Task: estimate the GGA-PBE result for a sheet of InSbSeTe2.
Answer: electron affinity (EA) 4.9 eV

Q: What does GGA-PBE give for orthorhombic MgCd3Se4 [Amm2]?
A: The a-axis length is 4.356 Å, the cell length b is 8.699 Å, the cell length c is 12.29 Å, the crystal density is 4.833 g/cm^3, the mean nearest-neighbour distance is 2.643 Å and the minimum first-shell coordination distance d_min of Cd is 2.672 Å.

Q: What does r²SCAN give for orthorhombic Rb2VF5 [Cmcm]?
A: The maximum site-projected spin moment is 1.840 μB.

Task: estimate the GGA-PBE result for orthorhombic Sr2Tl2NP [Pmmm] (external pressure of 2 GPa).
Answer: average volume per atom 28 A^3/atom

Task: estimate the GGA-PBEsol result for orthorhombic Cs2Ni3P2I2 [Fmm2] ((100) in-plane biaxial strain of +0.5%).
Answer: average volume per atom 29 A^3/atom

Task: estimate the r²SCAN result for tetragonal thallium monotelluride [I4/mcm] ((100) in-plane biaxial strain of +2%) (remark: doubtful).
Answer: N(E) within ~0.4 eV of E_F 0.260 states/eV per atom

Q: What does SevenNet-l3i5 (machine-learned potential) give for orthorhombic La2SiGe [Pmn21]?
A: The Voigt–Reuss–Hill shear modulus is 25.45 GPa and the Hill-averaged Young's modulus is 67.23 GPa.

Task: estimate the LDA result for tetragonal SnGeO2 [P4/nmm].
Answer: average volume per atom 15 A^3/atom

Task: estimate the SevenNet-l3i5 (machine-learned potential) result for tetragonal Co4AgCu3 [I4/mmm].
Answer: E_form 0.2 eV/atom

Task: estimate the WC result for Nb2Zr2TiN5 [R-3m].
Answer: E_form -1.9 eV/atom

Q: What does GGA-PBEsol give for orthorhombic CdCO [I212121] ((001) in-plane biaxial strain of +3%)?
A: The calculated electronic band gap is 0.0 eV.

Task: estimate the r2SCAN+rVV10 result for Sn2WMoS8 [Pmm2] (-1.5% biaxial strain in the (100) plane).
Answer: N(E) within ~0.4 eV of E_F 0.313 states/eV per atom

Task: estimate the MACE-MPA-0 (machine-learned potential) result for CsCl-type LuAg.
Answer: incompressibility 76 GPa

Q: What does r²SCAN give for ZrTiSiGe [Pmm2]?
A: The N(E) within ~0.2 eV of E_F is 0.435 states/eV per atom.

Q: What does PBE0@PBE give for anti-Ruddlesden-Popper Ba4Sb2O?
A: The calculated electronic band gap is 1.9 eV.

Q: What does r²SCAN give for CdMn3Ru4O12 [Im-3]?
A: The net spin moment is 0.8 μ_B/atom.

Task: estimate the WC result for hexagonal Mn3Ir [P63/mmc] ((10-10) in-plane biaxial strain of +2.4%).
Answer: N(E) within ~0.2 eV of E_F 1.152 states/eV per atom

Q: What does HSE give for monoclinic Sc4In3N7 [C2/m]?
A: The calculated electronic band gap is 2.0 eV.

Q: What does optB86b-vdW give for Pt2NiGe2 [Amm2] (at 2.5 GPa)?
A: The N(E) within ~0.2 eV of E_F is 0.423 states/eV per atom.

Q: What does AM05 give for SnV2CGe2 [I-4m2]?
A: The N(E) within ~0.2 eV of E_F is 0.647 states/eV per atom.

Q: What does SevenNet-l3i5+D3(BJ) (machine-learned potential) give for rhombohedral BiSbS3 [R3m]?
A: The E_form is -0.4 eV/atom.

Task: estimate the GGA-PBE result for monoclinic In2AlAsSb2 [Pm] (ε_biax = +1% in the (010) plane, all other strains zero).
Answer: calculated electronic band gap 0.0 eV

Task: estimate the HSE06@PBE result for orthorhombic GeSiO3 [Amm2].
Answer: calculated smallest direct gap 3.990 eV

Q: What does GGA-PBEsol give for orthorhombic GaAlN2 [Pmn21]?
A: The static dielectric constant κ is 9.

Experimentally, Al0.5In0.5N (alloy, wurtzite, P63mc) has an optical gap of 2.56 eV (film, sputtered on sapphire, degenerate n-type 10^20-10^21 cm-3, Burstein-Moss shifted).
Q: What does HSE06@PBE give for monoclinic InAlN2 [Cm]?
A: The calculated smallest direct gap is 2.262 eV.

Q: What does SevenNet-0 (machine-learned potential) give for orthorhombic Sc2PCl [Fmmm] (external pressure of 3 GPa) (remark: doubtful: it relaxed to a cell whose proportions differ from the given one's by over 8%)?
A: The average volume per atom is 19 A^3/atom.

Q: What does GGA-PBE give for tetragonal Cs2Sn2Cl3Br3 [P4mm] (uniaxial [100] strain of +1.6%)?
A: The E_strained − E_unstrained is 1.148 meV/atom and the uniaxial tensile stress (negative in compression) is 0.635 GPa.

Q: What does HSE06@PBE give for a two-dimensional (2D) nanosheet of BiSbSeTe2 (remark: doubtful)?
A: The ionization potential (IP) is 5.8 eV.

Q: What does GGA-PBEsol give for Sr2HfPbO6 [Fm-3m] (at 3 GPa) (remark: doubtful)?
A: The orientationally averaged effective hole mass (harmonic average) is 1.194 mₑ.

Task: estimate the PBEsol+SOC result for Ni2AsSb [P-6m2].
Answer: N(E) within ~0.2 eV of E_F 0.528 states/eV per atom and average band velocity magnitude at E_F 5.661 10⁵ m/s

Task: estimate the HSE result for ZnSnSeTe [P-6m2].
Answer: calculated smallest direct gap 0.965 eV

Task: estimate the rev-vdW-DF2 result for trigonal WTi3SSe7 [P3m1] (lattice parameters set to WMo3SSe7 values).
Answer: N(E) within ~0.4 eV of E_F 0.439 states/eV per atom